Formula  Symmetry  Case  Method  Result
BaPbLa2Ga2O8  P21  temperature: 300  Boltzmann equation in the hybrid HSE06  mean phonon thermal conductivity at 300 K from Boltzmann transport with the HSE06 hybrid functional 1.16 W/m·K; lowest directional lattice thermal conductivity at 300 K from the Boltzmann transport equation with HSE06 1.06 W/m·K; κph anisotropy ratio (max/min, 300 K, HSE06-BTE) 1.15; mean phonon Γ/ω (HSE06, 300 K) 4.5 %; HSE06 BTE fraction of phonon thermal conductivity arising from intermode tunneling at 300 K 38.37 %
YRh2In  Fm-3m, No. 225  (210) surface  r²SCAN  work function φ 3.5 eV